At the r2SCAN+rVV10, without spin-orbit coupling, averaged at 300 K, over all directions level, Li6MgTe4 (Cmcm) shows a direction-averaged hole mass of 0.91 m_e.
At the r2SCAN, averaged at 300 K, over all directions level, NaDyO₂ (No. 166) shows a direction-averaged hole mass of 2.99 m_e.
At the r2SCAN+rVV10, averaged at 300 K level, CaSnF₆ (No. 132) shows a direction-averaged hole mass of 3.75 m_e.
At the r2SCAN, without spin-orbit coupling, averaged at 300 K, over all directions level, Sr3As2S6 (R3c) shows a direction-averaged hole mass of 1.82 m_e.
At the r2SCAN+rVV10, without spin-orbit coupling, averaged at 300 K, over all directions level, MgZn₂Be₃Te₆ (No. 122) shows a direction-averaged hole mass of 0.53 m_e.
At the r2SCAN+rVV10, averaged at 300 K, over all directions level, MgAlSbTe (No. 31) shows a direction-averaged hole mass of 0.39 m_e.
At the r2SCAN, averaged at 300 K, over all directions level, Ge₁₁Si₅O₃₂ (No. 65) shows a direction-averaged hole mass of 1.54 m_e.
According to r2SCAN+rVV10, without spin-orbit coupling, averaged at 300 K, over all directions, NaYS₂ (No. 166) has a direction-averaged hole mass of 1.15 m_e.
According to r2SCAN+rVV10, without spin-orbit coupling, averaged at 300 K, over all directions, CsTl3Mo2O8 (P-3m1) has a direction-averaged hole mass of 3.06 m_e.
At the r2SCAN+rVV10, without spin-orbit coupling, averaged at 300 K, over all directions level, NaGaSe2 (Pna21) shows a direction-averaged hole mass of 1.09 m_e.
At the r2SCAN+rVV10, averaged at 300 K level, CaAs₂O₆ (No. 162) shows a direction-averaged hole mass of 5.65 m_e.
At the r2SCAN, averaged at 300 K, over all directions level, MgZnS₂ (No. 122) shows a direction-averaged hole mass of 1.14 m_e.
According to r2SCAN, averaged at 300 K, over all directions, Li₃Zn₂Be₂Al₃S₁₀ (No. 122) has a direction-averaged hole mass of 1.41 m_e.